DFT results

Q: What does HSE06 (relaxed in HSE06) give for one N atom replacing one O atom in a-InGaZnO$_{4}$ at a reduced density of 5.53 g/cm³ (threefold O site in the pristine host, with Zn at 1.96 Å and In at 2.05 and 2.07 Å) (remark: a learned potential made the glass; not checked against measurements, and a related check on crystals missed; the RPA puts such levels lower in energy; one site in one model; includes a lasting rearrangement of the glass)?
A: The (-/+) thermodynamic transition level below the conduction band edge is 1.09 eV.

Task: estimate the HISS result for N occupying the oxygen site in amorphous 2:2:1 In-Ga-Zn oxide (O site, d(Ga–O) = 1.86, 1.92 Å and d(In–O) = 2.17 Å in the defect-free cell) (remark: a learned potential made the glass; not checked against measurements, and a related check on crystals missed; one site in one model).
Answer: (-/+) thermodynamic transition level below the conduction band edge 1.54 eV and (-/+) thermodynamic transition level above the valence band edge 1.90 eV

Q: What does DD-PBE0 give for Cl occupying the oxygen site in amorphous 2:1:1 In-Ga-Zn oxide (O site with Ga–O = 1.87 Å, Zn–O = 2.00, 2.09 Å and In–O = 2.06 Å before defect formation) (remark: a learned potential made the glass; not checked against measurements; one site in one model; may include the glass's own relaxation)?
A: The (-/+) thermodynamic transition level below the conduction band edge is -0.28 eV.

Q: What does r²SCAN give for N on O's site in amorphous In-Ga-Zn oxide (In:Ga:Zn = 1:3:2) (at an O site originally bonded to Ga at 1.79 Å, Zn at 1.94 Å, Zn at 2.10 Å, In at 2.41 Å) (remark: a learned potential made the glass; not checked against measurements, and a related check on crystals missed; the RPA puts such levels lower in energy; one site in one model; includes a lasting rearrangement of the glass)?
A: The (-/+) thermodynamic transition level below the conduction band edge is 0.70 eV.

Task: estimate the HSE06 (relaxed in HSE06) result for N occupying the oxygen site in amorphous 3:1:1 In-Ga-Zn oxide (at the oxygen site with four indium nearest neighbours at 2.10, 2.18, 2.23 and 2.40 Å prior to defect formation) (remark: a learned potential made the glass; not checked against measurements, and a related check on crystals missed; the RPA puts such levels lower in energy; one site in one model).
Answer: (-/+) thermodynamic transition level below the conduction band edge 1.14 eV

Q: What does rev-vdW-DF2 give for Ti on B's site in free-standing monolayer h-BN (remark: the electrons may not be bound; the conduction band edge is a weakly bound state; such values missed their lab check)?
A: The (-/0) thermodynamic transition level below the conduction band edge is 0.00 eV.

Task: estimate the HISS result for amorphous In$_{2}$O$_{3}$ with one O atom replaced by F (at an O site with original In–O bond lengths of 2.09, 2.10 and 2.17 Å) (remark: a learned potential made the glass; not checked against measurements; one site in one model).
Answer: (-/+) thermodynamic transition level below the conduction band edge -0.92 eV